formula; system; functional; remark; result
Si(100)-(2×1), with one H on each dimer atom; "Cl atom (bonded to Al; one of 3 alike) of intact adsorbed AlCl3, coverage 0.85 per nm²"; r2SCAN ΔSCF on r2SCAN+rVV10 geometries; its lab check passed, but had no case like this; E_B(Cl 2p3/2) (adsorbate-free surface E_vac = 0, calibrated to one experimental line) 203.92 eV
α-cristobalite SiO2(101) with 4.9 single silanols per nm²; "Cl atom (in Cl3H2HfO3Sn; bonded to Hf; accepting an H bond from O; one of 3 alike) of the adsorbed product of the step Sn-O-H* + HfCl4 → Sn-O-HfCl3* + HCl (earlier: SnCl4 binds at O-H and loses Cl as HCl, then H2O replaces the grafted group's Cl with OH, releasing HCl (three times)), coverage 0.61 per nm²"; HSE06 ΔSCF on r2SCAN+rVV10 geometries; "its lab check passed, but had no case like this; the product may have lower forms"; E_B(Cl 2p3/2) (adsorbate-free surface E_vac = 0, calibrated to one experimental line) 204.86 eV
Ru(0001) with a quarter monolayer of atomic oxygen adsorbed at hcp hollows in a (2×2) arrangement; "Cl atom (bonded to 3 Ru of the surface; one of 2 alike) of reacted PCl3 (split into ClP (on O and Ru) and 2 × Cl (on Ru)), coverage 0.99 per nm²"; RPBE ΔSCF on r2SCAN+rVV10 geometries; "its lab check passed, but had no case like this; other products may be lower"; binding energy E_b of the chlorine 2p3/2 level with respect to the Fermi energy after calibration to one experimental line 198.51 eV
clean W(110) surface; "Cl atom (in Cl3Hf; bonded to Hf) of the adsorbed product of the step HfCl4 → HfCl3* + Cl*, coverage 0.88 per nm²"; PBEsol ΔSCF on r2SCAN+rVV10 geometries; "its lab check passed, but had no case like this; the product may have lower forms; a charge-transfer final state, so the main line may lie higher"; binding energy E_b of the chlorine 2p3/2 level with respect to the Fermi energy after calibration to one experimental line 198.81 eV
AlN(0001) with 3/4 ML of F (1 ML = one per top-layer Al atom); "Cl atom (in Cl3Si; bonded to Si; Cl-Si 2.04 Å) of reacted SiCl4 (split into Cl3Si (on F) and Cl (on Al)), coverage 1.00 per nm²"; PBEsol ΔSCF on r2SCAN+rVV10 geometries; "its lab check passed, but had no case like this; the slab has an unscreened polarization field; the slab's own field lowers the top's lines by roughly 0.55 eV against the substrate's; other products may be lower"; E_B(Cl 2p3/2) (adsorbate-free surface E_vac = 0, calibrated to one experimental line) 207.00 eV
clean RuAl(110) surface; "Cl atom (bonded to Si; one of 2 alike) of intact adsorbed SiCl2, coverage 1.00 per nm²"; RPBE ΔSCF on r2SCAN+rVV10 geometries; "its lab check passed, but had no case like this; at best metastable, as a reacted form is lower"; binding energy E_b of the chlorine 2p3/2 level with respect to the Fermi energy after calibration to one experimental line 198.46 eV
amorphous InGaZnO4 with 6.9 OH groups/nm²; "Cl atom (bonded to Si, and to Zn of the surface; accepting an H bond from O) of intact adsorbed SiCl4, coverage 0.86 per nm²"; PBEsol ΔSCF on r2SCAN+rVV10 geometries; "its lab check passed, but had no case like this; one small patch, and a learned potential made the glass; the surface is metastable, as it has a lower form; at best metastable, as a reacted form is lower"; E_B(Cl 2p3/2) (adsorbate-free surface E_vac = 0, calibrated to one experimental line) 203.50 eV
distorted form of the adsorbate-free c-TaN(100) surface; Cl atom (bonded to Si, and to Ta of the surface) of intact adsorbed SiMe3Cl, coverage 0.65 per nm²; PBEsol ΔSCF on r2SCAN+rVV10 geometries; "its lab check passed, but had no case like this; the thin slab distorts; the surface is metastable, as it has a lower form; the slab is probably too thin, so it may be 0.4 eV off; at best metastable, as a reacted form is lower; the hole is probably overscreened in this small cell"; binding energy E_b of the chlorine 2p3/2 level with respect to the Fermi energy after calibration to one experimental line 201.10 eV
clean Ir(111) surface; "Cl atom (in Cl2Si; bonded to Si, and to Ir of the surface) of reacted Si2Cl6 (split into Cl2Si (on Ir), Cl3Si (on Ir) and Cl (on Ir)), coverage 0.98 per nm²"; r2SCAN ΔSCF on r2SCAN+rVV10 geometries; "its lab check passed, but had no case like this; other products may be lower"; binding energy E_b of the chlorine 2p3/2 level with respect to the Fermi energy after calibration to one experimental line 198.75 eV
bare Mo(110); Cl atom (bonded to Mo, and to 2 Mo of the surface) of intact adsorbed MoO2Cl2, coverage 0.89 per nm²; r2SCAN ΔSCF on r2SCAN+rVV10 geometries; "its lab check passed, but had no case like this; partly dissociated, with a bond stretched by over 18%; at best metastable, as a reacted form is lower"; binding energy E_b of the chlorine 2p3/2 level with respect to the Fermi energy after calibration to one experimental line 198.89 eV
OH-terminated m-HfO2(-111) (terminal OH: 2.3 nm⁻², bridging OH: 2.3 nm⁻²); "Cl atom (in ClF, which has no bond to the surface; bonded to F) of reacted ClF3 (split into ClF2 (on Hf) and F (on Hf)), coverage 0.76 per nm²"; r2SCAN ΔSCF on r2SCAN+rVV10 geometries; "its lab check passed, but had no case like this; other products may be lower; less sure, as electrons probably drifted into a level that the hole pulls down"; E_B(Cl 2p3/2) (adsorbate-free surface E_vac = 0, calibrated to one experimental line) 205.66 eV
clean (010) face of orthorhombic NiSi (Pnma, shortest axis b); "Cl atom (in Cl3Ti; bonded to Ti, and to Ni of the surface) of reacted TiCl4 (split into Cl3Ti (on Ni and Si) and Cl (on Si)), coverage 0.89 per nm²"; r2SCAN ΔSCF on r2SCAN+rVV10 geometries; "its lab check passed, but had no case like this; the thin slab distorts; the surface is metastable, as it has a lower form; other products may be lower"; binding energy E_b of the chlorine 2p3/2 level with respect to the Fermi energy after calibration to one experimental line 198.45 eV